Computed values

formula, functional, boundary energy [J/m²], excess volume [Å]
Ru bicrystal boundary on (21-30), "PET-MAD (a learned potential, grain ang: 20, relaxed ang: 14)", 1.49, 0.225
Σ17(410) grain boundary in Cu (structure 2), r2SCAN, 1.22, 0.297